Relaxed structures from a DFT study of interstitial Li at the As core of the perfect 60° dislocation in GaAs (F-43m)

They can include metastable forms and reference structures, such as a clean host or a free molecule. Learned potentials proposed many of the starting structures, and made any amorphous part.

The defect in the dipole's cell (As288Ga288Li, charge +1), relaxed in r2SCAN:
577
Lattice="18.9511 -19.7375 -0.8986 22.6495 19.7375 0.508 0 0 16.0337" pbc="T T T"
As 24.825 -0.433 -0.229
As 23.018 -3.709 0.013
Ga 18.347 -2.886 0.002
Ga 25.324 -2.87 0.014
Ga 23.182 -6.172 0.142
As 16.113 -3.765 0.103
As 20.645 -16.86 0.212
Ga 23.022 -16.023 0.209
As 23.187 -13.557 0.237
As 25.605 -10.272 0.231
Ga 20.927 -9.454 0.224
As 20.876 -6.992 0.165
As 27.958 -6.919 0.206
Ga 16.272 -6.21 0.229
As 30.338 -3.434 0.188
Ga 16.125 -16.036 0.27
As 16.277 -13.582 0.329
Ga 25.548 -12.762 0.253
Ga 18.58 -12.743 0.268
As 18.625 -10.287 0.269
Ga 27.95 -9.437 0.27
Ga 30.3 -5.989 0.272
Ga 14.07 -9.484 0.388
As 14.013 -7.06 0.394
Ga 11.638 -3.027 0.429
As 11.119 -0.651 0.401
As 11.786 -10.29 0.514
Ga 32.878 -2.737 0.495
Ga 9.473 -6.377 0.625
As 7.16 -7.053 0.728
As 9.465 -3.993 0.749
As 40.427 -0.436 0.666
As 33.503 -0.317 0.739
Ga 35.915 0.446 0.695
As 36.463 2.868 0.84
Ga 5.167 -2.861 0.879
Ga 32.14 3.97 1.009
Ga 34.446 7.042 0.963
As 5.702 -0.442 1.077
Ga 8.122 0.324 1.074
Ga 1.197 0.442 1.05
As 8.808 2.742 1.142
As 29.904 3.11 1.145
As 32.133 6.358 1.062
As 11.312 6.012 1.25
Ga 27.565 7.075 1.242
Ga 29.815 10.277 1.166
Ga 11.314 3.47 1.314
Ga 13.65 6.934 1.334
As 13.656 9.451 1.276
As 27.523 9.494 1.259
Ga 25.332 13.587 1.342
Ga 25.45 3.743 1.413
As 18.41 6.158 1.411
As 25.316 6.188 1.354
Ga 20.718 6.987 1.405
As 20.672 9.446 1.378
Ga 16.003 10.275 1.351
Ga 22.977 10.282 1.353
As 23.028 12.738 1.382
As 16.064 12.762 1.355
Ga 18.426 13.558 1.398
As 25.501 16.039 1.422
As 16.262 2.837 1.477
As 23.214 2.86 1.506
Ga 18.564 3.696 1.498
As 18.622 16.022 1.46
Ga 20.996 16.864 1.468
As 14.461 -0.552 1.561
As 21.366 -0.441 1.75
Ga 16.687 0.386 1.674
Ga 23.623 0.421 1.732
As 28.275 -0.357 1.773
As 19.524 -3.718 2.028
Ga 21.8 -2.883 1.987
As 26.606 -3.656 2.063
Ga 14.934 -2.945 2.083
Ga 28.95 -2.769 2.121
Ga 30.271 0.904 2.067
Ga 19.537 -16.023 2.224
Ga 22.037 -12.733 2.242
As 22.093 -10.268 2.23
Ga 24.421 -9.451 2.225
As 17.425 -7.019 2.233
As 24.39 -6.976 2.162
Ga 19.701 -6.174 2.161
Ga 26.716 -6.136 2.186
As 17.202 -16.883 2.261
As 19.71 -13.565 2.264
Ga 15.182 -12.731 2.348
As 29.117 -10.314 2.293
Ga 17.485 -9.465 2.279
As 31.476 -6.883 2.307
As 15.2 -10.296 2.378
Ga 12.87 -6.271 2.417
As 12.749 -3.856 2.407
Ga 10.64 -9.524 2.541
Ga 33.854 -6.12 2.455
As 34.015 -3.636 2.506
As 10.614 -7.126 2.601
Ga 36.453 -2.861 2.57
As 36.971 -0.431 2.688
Ga 39.353 0.421 2.679
Ga 6.073 -6.211 2.756
Ga 8.456 -3.1 2.796
Ga 32.573 0.731 2.787
As 6.155 -3.779 2.858
Ga 35.465 3.789 2.864
As 35.541 6.211 2.945
As 2.269 -0.415 3.049
As 33.174 3.086 2.982
As 9.041 -0.731 3.1
Ga 4.645 0.436 3.08
As 5.201 2.864 3.109
Ga 7.642 3.625 3.144
Ga 30.998 7.114 3.09
As 30.966 9.516 3.148
Ga 28.764 3.904 3.167
As 7.755 6.115 3.162
As 28.72 6.311 3.228
Ga 10.13 6.898 3.235
As 12.666 2.706 3.312
As 24.115 9.456 3.349
Ga 12.485 10.325 3.259
Ga 26.396 10.305 3.28
As 26.425 12.74 3.33
Ga 13.137 0.232 3.425
As 26.6 2.914 3.423
Ga 14.985 3.646 3.428
As 14.879 6.129 3.356
As 21.886 6.161 3.414
Ga 17.209 6.973 3.4
Ga 24.166 7.008 3.362
As 17.181 9.447 3.363
Ga 19.512 10.266 3.382
As 19.572 12.731 3.399
Ga 21.902 13.565 3.396
Ga 24.431 16.889 3.442
As 19.77 2.859 3.523
Ga 22.045 3.707 3.494
As 22.097 16.023 3.462
As 17.904 -0.445 3.723
Ga 20.165 0.412 3.713
Ga 27.046 0.498 3.725
As 24.825 -0.433 3.779
As 23.018 -3.708 4.021
Ga 18.34 -2.882 4.009
Ga 25.324 -2.869 4.023
As 16.106 -3.76 4.1
As 20.645 -16.86 4.22
Ga 23.021 -16.024 4.217
As 23.187 -13.557 4.246
As 25.605 -10.272 4.239
Ga 20.928 -9.453 4.232
As 20.876 -6.992 4.174
As 27.958 -6.918 4.214
Ga 16.27 -6.202 4.236
Ga 23.182 -6.172 4.15
As 30.338 -3.433 4.197
Ga 16.125 -16.036 4.279
As 16.277 -13.582 4.337
Ga 25.548 -12.761 4.26
Ga 18.58 -12.743 4.276
As 18.625 -10.288 4.278
Ga 27.949 -9.435 4.277
Ga 30.299 -5.988 4.28
Ga 14.07 -9.483 4.397
As 14.013 -7.06 4.403
Ga 11.642 -3.02 4.43
As 11.133 -0.645 4.394
As 11.787 -10.29 4.522
Ga 32.878 -2.737 4.503
Ga 9.474 -6.374 4.633
As 7.162 -7.051 4.736
As 40.427 -0.436 4.674
As 33.503 -0.317 4.747
Ga 35.915 0.446 4.704
As 9.47 -3.99 4.756
As 36.463 2.868 4.848
Ga 5.167 -2.859 4.887
Ga 32.141 3.97 5.018
Ga 34.446 7.042 4.971
As 5.705 -0.441 5.086
Ga 8.126 0.331 5.08
Ga 1.197 0.442 5.059
As 8.816 2.744 5.148
As 32.133 6.358 5.071
As 29.904 3.11 5.153
Ga 29.816 10.278 5.175
Ga 11.343 3.459 5.269
As 11.311 6.008 5.256
Ga 13.647 6.932 5.333
Ga 27.565 7.075 5.25
As 13.657 9.45 5.283
As 27.524 9.495 5.268
Ga 25.45 3.744 5.421
As 18.408 6.155 5.416
As 25.317 6.188 5.362
Ga 20.715 6.985 5.412
As 20.671 9.445 5.386
Ga 16.003 10.276 5.357
Ga 22.976 10.282 5.361
As 23.028 12.738 5.39
As 16.064 12.762 5.363
Ga 18.426 13.558 5.406
Ga 25.332 13.587 5.351
As 25.501 16.039 5.43
As 14.449 -0.548 5.535
As 16.252 2.837 5.468
As 23.214 2.861 5.512
Ga 18.557 3.691 5.499
As 18.622 16.022 5.468
Ga 20.996 16.864 5.476
Ga 16.675 0.388 5.675
Ga 23.623 0.422 5.741
As 21.367 -0.441 5.758
As 28.275 -0.357 5.782
As 19.523 -3.717 6.035
Ga 21.798 -2.882 5.995
As 26.605 -3.656 6.072
Ga 14.932 -2.935 6.082
Ga 28.95 -2.769 6.13
Ga 30.271 0.904 6.076
Ga 19.537 -16.023 6.233
As 22.093 -10.268 6.239
Ga 24.421 -9.451 6.233
As 17.424 -7.018 6.238
As 24.389 -6.976 6.17
Ga 19.701 -6.173 6.169
Ga 26.716 -6.135 6.194
As 17.202 -16.883 6.27
As 19.71 -13.565 6.273
Ga 22.037 -12.733 6.251
As 29.116 -10.312 6.301
Ga 17.485 -9.465 6.286
As 31.476 -6.883 6.315
Ga 15.182 -12.731 6.356
As 15.201 -10.296 6.386
Ga 12.871 -6.268 6.424
As 12.749 -3.853 6.411
Ga 10.641 -9.524 6.549
Ga 33.855 -6.12 6.463
As 34.015 -3.636 6.514
As 10.615 -7.125 6.609
Ga 36.453 -2.861 6.579
As 36.971 -0.431 6.696
Ga 39.353 0.421 6.688
Ga 6.074 -6.21 6.764
Ga 8.459 -3.099 6.802
Ga 32.573 0.731 6.796
As 6.157 -3.778 6.865
Ga 35.465 3.789 6.872
As 33.174 3.086 6.99
As 35.541 6.211 6.954
As 9.046 -0.728 7.106
As 2.269 -0.415 7.057
Ga 4.645 0.436 7.087
As 5.2 2.864 7.117
Ga 7.641 3.626 7.14
Ga 30.999 7.115 7.098
Ga 28.764 3.904 7.175
As 7.755 6.116 7.169
As 28.72 6.311 7.237
Ga 10.129 6.9 7.234
As 30.966 9.516 7.156
As 12.665 2.707 7.304
Ga 12.485 10.327 7.264
Ga 26.396 10.305 7.288
As 26.426 12.741 7.338
Ga 13.131 0.232 7.398
As 26.6 2.914 7.431
Ga 14.984 3.647 7.42
As 14.879 6.129 7.358
As 21.886 6.161 7.42
Ga 17.209 6.973 7.403
Ga 24.166 7.008 7.37
As 17.181 9.447 7.37
As 24.115 9.456 7.357
Ga 19.512 10.266 7.389
As 19.572 12.731 7.408
Ga 21.902 13.565 7.404
As 19.771 2.858 7.525
Ga 22.045 3.706 7.499
As 22.097 16.022 7.47
Ga 24.431 16.888 7.45
As 17.901 -0.446 7.726
Ga 20.162 0.411 7.719
Ga 27.046 0.498 7.733
As 24.825 -0.433 7.788
As 23.017 -3.708 8.029
Ga 18.34 -2.882 8.016
Ga 25.323 -2.869 8.031
As 16.106 -3.762 8.1
As 20.645 -16.86 8.229
Ga 23.022 -16.023 8.225
As 25.605 -10.272 8.248
Ga 20.927 -9.453 8.241
As 20.875 -6.992 8.182
As 27.958 -6.918 8.223
Ga 16.271 -6.203 8.241
Ga 23.182 -6.172 8.159
As 30.338 -3.434 8.206
Ga 16.125 -16.036 8.287
As 16.277 -13.582 8.346
As 23.187 -13.557 8.254
Ga 25.548 -12.761 8.267
Ga 18.58 -12.742 8.285
As 18.625 -10.286 8.286
Ga 27.95 -9.436 8.286
Ga 30.3 -5.989 8.289
Ga 14.07 -9.482 8.405
As 14.013 -7.059 8.41
Ga 11.643 -3.02 8.434
As 11.14 -0.642 8.397
As 11.786 -10.29 8.53
Ga 32.878 -2.737 8.512
Ga 9.475 -6.373 8.64
As 7.162 -7.051 8.744
As 40.427 -0.436 8.683
Ga 35.915 0.446 8.712
As 9.47 -3.989 8.764
As 33.503 -0.317 8.756
Ga 5.167 -2.86 8.894
As 36.463 2.868 8.857
Ga 32.14 3.97 9.026
Ga 34.446 7.042 8.98
As 5.705 -0.442 9.093
Ga 8.125 0.325 9.085
Ga 1.197 0.442 9.067
As 32.133 6.358 9.079
As 8.806 2.744 9.154
As 29.904 3.11 9.162
Ga 11.312 3.477 9.225
Ga 29.816 10.279 9.183
As 11.31 6.016 9.262
Ga 13.648 6.938 9.331
Ga 27.565 7.075 9.258
As 13.656 9.453 9.29
As 27.524 9.495 9.276
Ga 25.45 3.743 9.429
As 18.409 6.157 9.421
As 25.316 6.188 9.37
Ga 20.718 6.986 9.419
As 20.672 9.445 9.393
Ga 16.004 10.276 9.364
Ga 22.977 10.282 9.369
As 23.028 12.738 9.399
As 16.064 12.762 9.371
Ga 18.426 13.558 9.414
Ga 25.332 13.587 9.359
As 25.501 16.039 9.439
As 14.461 -0.565 9.507
As 16.263 2.834 9.458
As 23.214 2.86 9.519
Ga 18.565 3.695 9.499
As 18.622 16.022 9.476
Ga 20.996 16.864 9.484
Ga 16.681 0.385 9.682
Ga 23.623 0.421 9.749
As 21.365 -0.441 9.765
As 28.275 -0.357 9.79
As 19.522 -3.717 10.042
Ga 21.799 -2.883 10.003
As 26.606 -3.656 10.08
Ga 14.934 -2.948 10.083
Ga 28.95 -2.77 10.138
Ga 30.271 0.904 10.084
Ga 19.537 -16.023 10.241
As 22.093 -10.268 10.247
Ga 24.421 -9.451 10.242
As 17.423 -7.016 10.246
As 24.389 -6.976 10.179
Ga 19.701 -6.174 10.178
Ga 26.716 -6.136 10.203
As 17.202 -16.883 10.278
As 19.71 -13.564 10.281
Ga 22.037 -12.733 10.259
As 29.117 -10.314 10.31
Ga 17.484 -9.464 10.295
As 31.476 -6.885 10.324
Ga 15.182 -12.73 10.365
As 15.2 -10.295 10.394
Ga 12.87 -6.269 10.432
As 12.748 -3.853 10.418
Ga 33.855 -6.12 10.471
As 34.015 -3.636 10.523
Ga 10.64 -9.524 10.557
As 10.614 -7.124 10.617
Ga 36.453 -2.861 10.587
As 36.971 -0.431 10.705
Ga 39.353 0.421 10.696
Ga 6.073 -6.212 10.773
Ga 8.455 -3.105 10.81
Ga 32.573 0.731 10.804
As 6.154 -3.78 10.874
Ga 35.465 3.789 10.881
As 33.174 3.086 10.999
As 35.541 6.211 10.962
As 9.033 -0.734 11.115
As 2.269 -0.415 11.065
Ga 4.645 0.436 11.095
As 5.202 2.865 11.126
Ga 30.999 7.115 11.106
Ga 7.642 3.628 11.154
Ga 28.764 3.905 11.184
As 7.754 6.117 11.178
As 28.72 6.311 11.245
Ga 10.128 6.897 11.247
As 30.966 9.516 11.165
Ga 13.072 0.183 11.311
As 12.662 2.719 11.287
Ga 12.485 10.324 11.274
Ga 26.396 10.304 11.296
As 26.425 12.74 11.346
As 26.6 2.914 11.44
Ga 15.015 3.687 11.386
As 14.879 6.152 11.365
As 21.886 6.16 11.429
Ga 17.218 6.977 11.409
Ga 24.166 7.008 11.379
As 17.183 9.45 11.379
As 24.114 9.456 11.365
Ga 19.514 10.268 11.397
As 19.573 12.731 11.416
Ga 21.903 13.565 11.412
As 19.773 2.854 11.527
Ga 22.05 3.706 11.508
As 22.097 16.023 11.478
Ga 24.432 16.889 11.458
As 17.899 -0.447 11.733
Ga 20.165 0.406 11.73
Ga 27.046 0.498 11.741
As 24.825 -0.433 11.796
As 23.018 -3.709 12.037
Ga 18.344 -2.885 12.026
Ga 25.324 -2.87 12.04
As 16.107 -3.76 12.107
As 20.645 -16.86 12.237
Ga 23.022 -16.023 12.234
Ga 20.927 -9.454 12.249
As 20.876 -6.992 12.19
As 27.958 -6.919 12.231
Ga 23.182 -6.172 12.167
As 30.338 -3.434 12.214
Ga 16.125 -16.036 12.296
As 23.187 -13.557 12.263
Ga 25.547 -12.761 12.277
Ga 18.58 -12.742 12.293
As 18.625 -10.287 12.294
As 25.605 -10.272 12.256
Ga 27.95 -9.437 12.295
Ga 16.271 -6.205 12.251
Ga 30.3 -5.99 12.297
As 16.277 -13.582 12.354
Ga 14.07 -9.483 12.414
As 14.012 -7.059 12.419
Ga 11.641 -3.023 12.442
As 11.124 -0.641 12.407
As 11.786 -10.289 12.539
Ga 32.878 -2.737 12.52
Ga 9.475 -6.374 12.649
As 40.427 -0.436 12.691
Ga 35.915 0.446 12.72
As 7.162 -7.051 12.753
As 9.469 -3.99 12.773
As 33.503 -0.317 12.764
Ga 5.167 -2.862 12.904
As 36.463 2.868 12.865
Ga 32.14 3.97 13.034
Ga 34.446 7.042 12.988
As 5.701 -0.442 13.103
Ga 8.118 0.325 13.096
Ga 1.197 0.442 13.075
As 32.133 6.358 13.087
As 8.808 2.741 13.164
As 29.904 3.11 13.17
Ga 29.816 10.278 13.191
Ga 11.317 3.468 13.286
As 11.312 6.01 13.273
Ga 27.565 7.075 13.267
As 13.657 9.449 13.3
As 27.524 9.495 13.284
Li 13.942 1.895 13.379
Ga 25.45 3.744 13.438
As 18.408 6.16 13.434
As 25.316 6.188 13.379
Ga 13.648 6.932 13.353
Ga 20.721 6.987 13.429
As 20.671 9.446 13.402
Ga 16.004 10.275 13.375
Ga 22.978 10.282 13.378
As 23.028 12.738 13.407
As 16.064 12.761 13.38
Ga 18.426 13.558 13.423
Ga 25.332 13.587 13.367
As 25.501 16.039 13.447
As 14.43 -0.59 13.547
As 16.288 2.862 13.493
As 23.214 2.86 13.529
Ga 18.618 3.705 13.517
As 18.622 16.021 13.485
Ga 20.996 16.864 13.493
Ga 16.681 0.365 13.696
As 21.367 -0.442 13.774
As 28.275 -0.357 13.798
Ga 23.625 0.421 13.757
Ga 21.8 -2.884 14.012
As 19.524 -3.719 14.051
As 26.606 -3.656 14.088
Ga 14.945 -2.993 14.111
Ga 28.95 -2.77 14.146
Ga 30.271 0.904 14.092
Ga 19.537 -16.023 14.25
As 24.39 -6.976 14.187
Ga 19.702 -6.176 14.186
Ga 26.716 -6.136 14.211
As 17.202 -16.883 14.286
As 19.71 -13.565 14.29
Ga 22.037 -12.733 14.268
As 22.093 -10.268 14.256
As 29.117 -10.316 14.318
Ga 17.485 -9.465 14.303
Ga 24.421 -9.452 14.251
As 17.424 -7.018 14.256
As 31.476 -6.885 14.333
Ga 15.182 -12.731 14.373
As 15.2 -10.296 14.403
Ga 12.869 -6.271 14.441
As 12.741 -3.853 14.43
Ga 33.854 -6.12 14.48
As 34.015 -3.636 14.531
Ga 10.641 -9.525 14.566
As 10.613 -7.125 14.626
Ga 36.453 -2.862 14.596
As 36.971 -0.431 14.713
Ga 39.353 0.421 14.704
Ga 6.073 -6.212 14.781
Ga 8.456 -3.102 14.82
Ga 32.573 0.731 14.812
As 6.155 -3.78 14.883
Ga 35.465 3.789 14.889
As 33.174 3.086 15.007
As 35.541 6.211 14.971
As 9.039 -0.732 15.123
As 2.268 -0.415 15.074
Ga 4.644 0.437 15.105
As 5.202 2.864 15.134
Ga 30.999 7.115 15.115
Ga 7.644 3.627 15.165
Ga 28.764 3.904 15.192
As 7.755 6.116 15.187
As 30.966 9.516 15.173
As 28.72 6.311 15.254
Ga 10.129 6.895 15.258
Ga 12.485 10.324 15.284
Ga 26.396 10.305 15.305
As 12.654 2.711 15.38
As 26.6 2.914 15.448
As 14.88 6.142 15.384
As 21.886 6.161 15.439
Ga 17.215 6.975 15.429
Ga 24.166 7.008 15.387
As 17.182 9.449 15.388
As 24.115 9.456 15.374
Ga 19.513 10.267 15.407
As 19.573 12.731 15.425
As 26.425 12.74 15.355
Ga 21.902 13.565 15.421
Ga 13.155 0.17 15.503
Ga 15.008 3.672 15.491
Ga 22.051 3.707 15.519
As 22.097 16.023 15.487
Ga 24.431 16.888 15.467
As 19.774 2.857 15.556
As 17.902 -0.448 15.75
Ga 20.166 0.407 15.736
Ga 27.046 0.498 15.75
